Calculated properties

Compound, Space group, Case, Theory, Remark, Result
gas-phase dissociative ionization e⁻ + Se(NMe2)2 → Se(NMe2) + NMe2⁺ + 2 e⁻, -, -, CCSD(T)//ωB97X-D3(BJ), "not checked against measurements; a ground state's spin is unsure; the ion is taken intact, though it has a lower isomer", minimum energy thermochemically required for the reaction at 0 K 10.84 eV
gas-phase reaction IrCp(CO)2 + NH3 → Ir(NH2)(CO)2 + CpH, -, -, PBE0-D3(BJ), not checked against measurements, ΔH_298K for the reaction 153.7 kJ mol⁻¹; entropy change of the reaction at 298 K and 1 bar 24 J/(mol K)
"t-HfO₂ (101) slab in vacuum (P42/nmc, 3 cation layers)", -, "indexed to lattice parameters 3.6, 3.6 and 5.2 Å, clean slab with relaxed in-plane lattice vectors, areas of the bulk-truncated slab", r2SCAN+rVV10, "not checked against measurements; the film left that phase as it relaxed, and what it became depends on the search", lower principal in-plane strain from the bulk's lattice (positive if tensile) -5.20 %; higher principal in-plane strain from the bulk's lattice (positive if tensile) -3.82 %; energy gained by relaxing the in-plane lattice 136.5 meV per cation
amorphous indium gallium zinc oxide with an atomic ratio of In:Ga:Zn = 2:1:2, -, "91 O atoms, undefected host, quenched structure no. 4", r2SCAN meta-GGA, not checked against measurements; a learned potential made the glass, "initial-state contribution to the oxygen 1s binding-energy shift, averaged over the 6 sites bonded to 2 indium and 1 gallium atoms and referenced to the average of all oxygen sites -0.11 eV; initial-state O 1s core-level shift (CLS) averaged over the 13 sites bonded to 2 In, 1 Ga and 1 Zn and referenced to the mean binding energy of all O sites 0.18 eV; initial-state contribution to the oxygen 1s binding-energy shift, averaged over the 4 sites bonded to 2 indium and 1 zinc atoms and referenced to the average of all oxygen sites -0.36 eV; initial-state contribution to the oxygen 1s binding-energy shift, averaged over the 8 sites bonded to 2 indium and 2 zinc atoms and referenced to the average of all oxygen sites 0.02 eV; average initial-state chemical shift in O 1s binding energy for the 4 sites that are 3-fold coordinated by indium, referenced to the mean over all oxygen sites -0.40 eV; initial-state contribution to the oxygen 1s binding-energy shift, averaged over the 10 sites bonded to 3 indium and 1 zinc atoms and referenced to the average of all oxygen sites -0.03 eV"
pair of neutral Ar and Pt atoms in vacuum, -, lowest of the calculated electronic states, scalar-relativistic r2SCAN, -, HOMO energy at 0.3 Å -3.98 eV; HOMO energy at 0.35 Å -3.79 eV; HOMO energy at 0.4 Å -3.48 eV; HOMO energy at 0.45 Å -3.26 eV; HOMO energy at 0.5 Å -3.09 eV; HOMO energy at 0.6 Å -3.04 eV
Ru (ruthenium), No. 194, I substitutional (I_Ru), PBEsol + defect scattering theory, -, Tr(Δρ0)/(3c) (c → 0) 9.69 μΩ cm per at.%
HfZrO₄ (HZO), No. 2, "Ge atom occupying a Hf lattice site (Ge_Hf), alloy with ordered site occupancies", r2SCAN with HSE06 band edges, -, "zero-phonon line for hole capture in charge state -2 3.51 eV; lattice reorganization energy λ (h⁺ capture, initial q = -2) 1.06 eV; average phonon energy ⟨ħω⟩ for hole trapping at a defect of charge -2 66 meV; lower-bound estimate of the Huang–Rhys parameter S for hole trapping in charge state -2 16.0; classical barrier for nonradiative hole capture in charge state -2 1.42 eV; FWHM at 300 K of the luminescence from hole capture by a centre of charge -2 0.67 eV"
wurtzite GaN alloyed with Lu at 8.33% of the cation sites, -, "(0001) film, +1% epitaxial strain, one Ga₄₄Lu₄N₄₈ SQS supercell", DFT (PBEsol), not checked against measurements, "ε⊥^S (static, E ⊥ c) 10.70; static relative permittivity εr along c at constant strain 12.04"
gas-phase dissociative ionization e⁻ + HfCl3(OSiMe3) → HfCl3⁺ + OSiMe3 + 2 e⁻, -, -, ωB97M-V//ωB97X-D3(BJ), not checked against measurements, minimum energy thermochemically required for the reaction at 0 K 13.96 eV
amorphous indium gallium zinc oxide with an atomic ratio of In:Ga:Zn = 5:1:3, -, "O atom (neighbours Ga at 1.82 Å (which has 4 O), In at 2.08 Å (5 O), In at 2.18 Å (6 O)), quenched, defect-free, sample ID 3, 1 eV broadening applied, energy calibrant: measured ZnO peak", r2SCAN with a full core hole, not checked against measurements; a learned potential made the glass, "O K-edge σ_abs at peak 1 of 4 0.94 Mb; O K-edge absorption cross section at the 2nd of 4 peaks 0.67 Mb; O K-edge XAS peak height (absolute cross section, 3rd of 4 peaks) 0.59 Mb; O K-edge XAS peak cross-section (peak 4 of 4) 0.47 Mb"
amorphous indium gallium zinc oxide with an atomic ratio of In:Ga:Zn = 1:3:2, -, "Ga atom (with a share of the trapped electrons; neighbours O at 1.88, 1.91 and 1.91 Å; nearest metal In at 2.60 Å; 4.47 Å from the defect) at interstitial H (charge -1; as a hydroxyl; nearest metals Zn at 2.4 Å, In at 2.7 Å, Ga at 2.7 Å, Zn at 2.7 Å and In at 2.8 Å)", LAK on r2SCAN geometries, "such values missed their lab check; a learned potential made the glass; metals trap two of the electrons, and in HSE06 such forms are almost never as stable as charge +1; includes a lasting rearrangement of the glass", ⁷¹Ga NMR quadrupolar coupling parameter C_Q -14.2 MHz; quadrupolar asymmetry parameter ηQ 0.53
gas-phase OH⁺ formation via e⁻ + SnH(OH)₃ → SnH(OH)₂ + OH⁺ + 2e⁻, -, -, ωB97M-V//ωB97X-D3(BJ), not checked against measurements, minimum energy thermochemically required for the reaction at 0 K 16.87 eV
amorphous indium gallium zinc oxide with an atomic ratio of In:Ga:Zn = 1:1:4, -, O atom (of those within 4 Å) whose 1s level changes most at an O vacancy holding one H (charge -1; with two electrons trapped on metals), HSE06 ΔSCF on r2SCAN geometries, "not checked against measurements; a learned potential made the glass; without the cell's charged background, about 0.2 eV higher per unit of positive charge; most sites may ionize in a larger cell; some sites include a lasting rearrangement of the glass; most sites are probably less stable than at charge +1", "average O 1s binding energy shift of 12 sites with respect to the O average in the defect-free film -0.52 eV; O 1s binding energy minus its mean over O atoms in the defect-free film, lowest of 12 sites -1.47 eV; O 1s core-level binding energy shift relative to the O average in the defect-free film (maximum over 12 sites) 0.38 eV"
Cl_O in amorphous In-Ga-Zn-O (In:Ga:Zn = 2:2:1), -, "where the host O atom was bonded to Zn at 2.13 Å and to In at 2.12, 2.19 and 2.25 Å", HSE06 (relaxed in HSE06), a learned potential made the glass; not checked against measurements; one site in one model; includes a lasting rearrangement of the glass, trap depth Ec − Et (+/-) -1.04 eV
β-gallium oxide, No. 12, "complex formed by a H interstitial defect and an O self-interstitial (Hᵢ–Oᵢ), -1 charge state, slightly distorted from Cs to C1 symmetry", r2SCAN meta-GGA, -, bond length r(H–O) in the defect centre 0.994 Å; H...O separation between the hydrogen of the defect and the closest acceptor it points towards 1.341 Å; total spin magnetic moment 0 Bohr magnetons
α-alumina, No. 167, "S interstitial defect (Sᵢ), in the energetically most favorable arrangement on its migration route", DFT (PBEsol), a rival form or path lies close; not checked against measurements, "relaxation volume of the defect with charge -2, electron chemical potential at the VBM 25.0 Å³; defect relaxation volume in charge state -2 at EF = E_CBM 8.6 Å³"